Computed values

Within LDA, KAsF6(001) (space group C2/m) (slab thickness = 8.4 Å) (remark: doubtful: it includes the strain energy of another functional's geometry) is found to have a surface energy of 0.06 J/m2.

The (10-11) surface of D019 Ti3Sn (space group P63/mmc) (10.3 Å film) was studied in PBEsol, where its surface energy equals 2.06 J/m2.

Within HSE06, the (100) surface of Ta2WMn (space group Pmma) (8.9 Å film) (remark: doubtful: it includes the strain energy of another functional's geometry) is found to have a surface energy of 3.28 J/m2.

ordered InTe0.5S0.5(110) (space group Pmn21) (slab thickness = 9.4 Å) was studied in AM05 (remark: doubtful: it includes the strain energy of another functional's geometry), where its surface energy equals 0.22 J/m2.

Within SevenNet-0 (machine-learned potential), VFePt2(100) (space group Pmmn) (slab thickness = 8.6 Å) is found to have a surface energy of 1.61 J/m2.

Rh3Ni(111) (space group Pm-3m) (slab thickness = 6.4 Å) was studied in r²SCAN (remark: doubtful: it includes the strain energy of another functional's geometry), where its surface energy equals 2.01 J/m2.

TiMo3(110) (space group Fm-3m) (slab thickness = 6.6 Å) was studied in EAM (force field), where its surface energy equals 1.94 J/m2.

PbS(11-20) (space group P63/mmc) (slab thickness = 8.1 Å) was studied in r²SCAN, where its surface energy equals 0.30 J/m2.

Pd2Te3(10-11) (space group R-3m) (slab thickness = 14.3 Å) was studied in PET-OMat-S (machine-learned potential), where its surface energy equals 0.43 J/m2.

Within SOGGA, CdIn4As4Se(11-20) (space group R3m) (slab thickness = 8.6 Å) is found to have a surface energy of 0.50 J/m2.

Within LDA, Ba3MgGe2(010) (space group Ibam) (slab thickness = 7.7 Å) (remark: doubtful: it includes the strain energy of another functional's geometry) is found to have a surface energy of 0.47 J/m2.

BaPt2Zn4(100) (space group P42/mnm) (slab thickness = 3.9 Å) was studied in LDA (remark: doubtful: it includes the strain energy of another functional's geometry), where its surface energy equals 1.71 J/m2.